Calculated properties

Within r²SCAN, LaBiTc2O10 (P1) is found to have a net magnetic moment μ of 0.00 μB/atom.